DFT results

| Compound | Symmetry | System | Functional | Remark | Result | observed |
|---|---|---|---|---|---|---|
| MgZrO3 | R-3 | Al substituting for Mg, 1 in 8 | r2SCAN+D3(BJ)-ATM | - | calculated largest gap near EF 3.998 eV; calculated gap between the highest occupied and lowest unoccupied levels 0.911 eV | - |
| Hf5TiC3N3 | P3m1 | Si substituting for C (site 1 of 3), 1 in 9 | r²SCAN | doubtful | ΔE_sub 3.13 eV | - |
| Ca2PtAu | Amm2 | - | r2SCAN+SOC | - | electronic density of states near the Fermi level (within about 0.4 eV) 0.379 states/eV per atom | - |
| RhMoZr₆(100) | I4/mmm | 7.0 Å film | PBEsol | - | calculated energy band gap 0.00 eV | - |
| TaSnS4 | P21/m | sheet, 1 layer | r2SCAN+D3(BJ) | - | mean nearest-neighbor separation 2.500 Å; geometric thickness (center to center of the outermost atoms) 3.126 Å; a-axis lattice constant 3.511 Å; unit-cell edge length b 12.44 Å | - |
| Al₅Ga₂N₇(001) | C2/m | 12.8 Å film | SCAN+rVV10 | - | electron affinity (EA) 3.31 eV | - |
| CdAg₄Ge₂S₇ | Cc | substitutional P on the S site (site 2 of 7), 1 in 14 | r²SCAN | - | M_tot per cell 1 μ_B; maximum local spin moment 0.264 μ_B | - |
| ZnRu₂W | P4/mmm | - | PBEsol | without LO-TO splitting | top zone-centre optical mode 221 cm⁻¹ | - |
| zinc metasilicate (ZnSiO₃) | R3m | substitutional N on the O site (site 1 of 3), 16.7% N | vdW-DF2 | - | M_tot per cell 1 μ_B; maximum local spin moment 0.515 μ_B | - |
| CuPt₂ | - | slab cut parallel to the (0001) plane, about 13 Å thick | PBEsol | doubtful | electronic density of states near the Fermi level (within about 0.2 eV) 1.078 states/eV per atom | - |
| CoRuLaB₂ | I4̄m2 | - | MACE-MPA-0 (machine-learned potential) | - | Hill shear modulus 49.86 GPa; E_VRH 127.8 GPa; elastic tensor component C11 201.7 GPa; elastic tensor component C12 34.32 GPa; elastic tensor component C13 64.98 GPa; elastic tensor component C33 147.6 GPa | - |
| ordered ZnS₀.₇₅Se₀.₂₅ | Cm | substitutional Br on the S site (site 1 of 6), 1 in 12 | r²SCAN | - | ΔE_sub 2.28 eV | - |
| ZnCd₄SSe₄ | R3m | - | PET-MAD-S 1.6 (machine-learned potential) | without LO-TO splitting | top zone-centre optical mode 282 cm⁻¹ | - |
| Cu2Sb-type manganese aluminum germanide | P4/nmm | - | HSE06 | - | electronic density of states near the Fermi level (within about 0.4 eV) 0.312 states/eV per atom; spin polarisation in the vicinity of the Fermi level -34.01 %; maximum local spin moment 3.519 μ_B | ordered moment 1.7 μB (Cu2Sb type, for Mn, M(I) site) |
| Cu₂Ni₂Ru(101̄1) | R3̄m | 8.8 Å film | r²SCAN | - | work function Φ 4.69 eV | - |
| AlFeGe(001) | P4/nmm | 21.9 Å film | mTASK | - | work function Φ 3.41 eV | - |
| BaSe2S | P-421m | (100) surface, 7.1 Å film | PBEsol | - | calculated minimum vertical band gap 1.338 eV | - |
| WNb₂TaS₈ | R3m | - | HSE06+D3(BJ) | - | electronic density of states near the Fermi level (within about 0.4 eV) 0.431 states/eV per atom | - |
| CaAu4Cd2 | I4/mmm | (100) surface, 10.6 Å film | PBEsol | - | surface energy σ 1.14 J m⁻² | - |
| Nb2C | P-3m1 | Sr substituting for Nb, 1 in 18 | HSE03 | - | electronic density of states near the Fermi level (within about 0.4 eV) 0.416 states/eV per atom | - |
| TiInAg₃Se₄ | P4̄3m | - | MACE-MPA-0 (machine-learned potential) | - | V/N 29.4 A^3/atom | - |
| Ni₄YSb₂(001) | P4₂/mnm | 10.0 Å film | PBEsol | - | work function Φ 4.34 eV | - |
| ordered MoS₁.₇₅Se₀.₂₅ | P3m1 | neutral Mo-site vacancy (site 4 of 4), 36-atom cell, from the pure elements | r2SCAN+D3(BJ) | - | formation enthalpy 7.14 eV | - |
| Ni₅Mo | F4̄3m | substitutional vanadium on the Mo site, 12.5% V | r²SCAN | - | electronic density of states near the Fermi level (within about 0.4 eV) 0.953 states/eV per atom | - |
| BiAgSrSe₃ | P2₁/m | - | HSE06 | - | calculated minimum vertical band gap 1.552 eV | - |
| AgAu(112̄0) | P6̄m2 | 5.7 Å film | r2SCAN+rVV10 | doubtful: it includes the strain energy of another functional's geometry | surface energy σ 1.31 J m⁻² | - |
| Zn₅Ir₂La₅(100) | C2/m | 17.2 Å film | BLYP | - | work function Φ 1.52 eV | - |
| CuTiZr₂ | - | slab cut parallel to the (110) plane, about 11 Å thick, with Ag for the outermost Cu | HSE06 | - | calculated energy band gap 0.00 eV | - |
| SnAg₂SSe₂(010) | Cmc2₁ | 10.9 Å film | HSE06 | - | surface energy σ 0.23 J m⁻² | - |
| GaPd₃Ca₂ | R3̄m | neutral Pd-site vacancy, 24-atom cell | PBEsol | - | electronic density of states near the Fermi level (within about 0.4 eV) 0.413 states/eV per atom | - |
| InAg₂Sr₂(010) | C2/c | 12.2 Å film | rev-vdW-DF2 | - | work function Φ 3.01 eV | - |
| CoPTe(100) | Pca2₁ | 11.6 Å film | mBEEF | - | ionization potential (IP) 5.12 eV | - |